AgPd4Sr2Sb3 in P-4m2 by DFT (r2SCAN) -> small-sphere absorption in water over the 400–700 nm range 27 μm²/μm³, small-sphere absorption in water over the 700–1350 nm range 9.4 μm²/μm³
Rh4Sr3Si4 in I-43m by DFT (r2SCAN) -> principal component of the electric field gradient at the strontium site -16.3 ×10²¹ V/m², asymmetry parameter of the electric field gradient at Sr 0.00, Sr quadrupolar coupling magnitude 121 MHz, highest Sr NQR frequency 20.1 MHz, principal component of the electric field gradient at the rhodium site -1.92 ×10²¹ V/m², asymmetry parameter of the electric field gradient at Rh 0.00
ZrHg3Se2Cl6 in P2_1/c by r²SCAN+rVV10 -> hole eff. mass (7° from a) 1.3 m_0, b-axis hole effective mass 4.7 m_0, m* of holes at 7° from the normal to (001) 8.5 m_0
SrPtGa3 in I4mm by DFT (r2SCAN) -> Sr 4d projected DOS at the Fermi level (states/eV per Sr atom) 0.39, Pt 5d projected DOS at the Fermi level (states/eV per Pt atom) 0.26, Ga 4s projected DOS at the Fermi level (states/eV per Ga atom) 0.055, Ga 4p projected DOS at the Fermi level (states/eV per Ga atom) 0.35
Ga4MnZnSe8 in P-4 by r²SCAN+rVV10 -> mn* parallel to the (001) plane 0.26 m_0, me*[001] 0.31 m_0
Ga16Cu3Sc4 in P4/mmm by DFT (r2SCAN) -> real part of the relative permittivity at 633 nm -7.3, imaginary part of the dielectric function at 633 nm 34
Ca2ZnGe3 in Pmm2 by DFT (r2SCAN) -> ρλ along the worst axis 39.3 ×10⁻¹⁶ Ω m²
WBi2YO8 in Cmmm by DFT (r2SCAN) -> L* value 55, CIELAB a* -2, CIE 1976 b* coordinate -2, chroma in the CIE L*a*b* colour space 3
Cr4AlTe8 in F-43m by r²SCAN+rVV10 -> magnetic moment per atom 0.86 μB/atom
V10Ge7 in P-31m by DFT (r2SCAN) -> plasma frequency 1.90 eV, √⟨v_F²⟩ 1.79 ×10⁵ m/s, resistivity–mean free path product (ρλ) 26.2 ×10⁻¹⁶ Ω m², smallest principal plasma frequency 1.89 eV, max. plasma freq. 1.90 eV, ρλ product along the best axis 26.0 ×10⁻¹⁶ Ω m²
MgFeW2N4 in P21/m by DFT (r2SCAN) -> E_form -0.69 eV per atom
TiPt9Cu2 in P4/mmm by DFT (r2SCAN) -> nearest-neighbour bond length d(Pt–Cu) 2.71 Å, Pt–Pt nearest-neighbor distance 2.74 Å, nearest-neighbour bond length d(Ti–Pt) 2.74 Å
Pd2Gd2O5 in P4_2/m by DFT (r2SCAN) -> distance to the convex hull 0.0 meV per atom, cohesion energy 5.75 eV per atom, density 8.75 g/cm3
NiV2 in Fmmm by DFT (r2SCAN) -> magnetic moment per atom 0.00 μB/atom
Ta3AlB8 in P6/mmm by DFT (r2SCAN) -> Ta 5d electron count per atom (filled states) 3.9, occupied Ta 5d band center relative to the Fermi level -4.80 eV, Al 3p electron count per atom (filled states) 1.4, occupied Al 3p band center relative to the Fermi level -8.98 eV, B 2p electron count per atom (filled states) 2.6, occupied B 2p band center relative to the Fermi level -6.51 eV
Pd2Ru2La3Ge4 in Immm by DFT (r2SCAN) -> La 5d projected DOS at the Fermi level (states/eV per La atom) 0.69, La 4f projected DOS at the Fermi level (states/eV per La atom) 0.084, Ru 4d projected DOS at the Fermi level (states/eV per Ru atom) 0.51, Pd 4d projected DOS at the Fermi level (states/eV per Pd atom) 0.17, Ge 4s projected DOS at the Fermi level (states/eV per Ge atom) 0.025, Ge 4p projected DOS at the Fermi level (states/eV per Ge atom) 0.43